Simulation summary

Task: estimate the rev-vdW-DF2 result for the band of the Si-C stretch of C bonded to two C and Si (mixed with the C-C stretch of CH bonded to two C; bend of CH bonded to two C; one mode per cell) at the reacting site after the step O-H* + SiPh(OMe)3 → O-SiPh(OMe)2* + MeOH on a-SiO₂ (4.1 OH/nm²) (1.5 nm² supercell) (remark: such values missed their lab check in r2SCAN+rVV10; one small patch, and a learned potential made the glass; the product may have lower forms).
Answer: harmonic wavenumber 1117 cm-1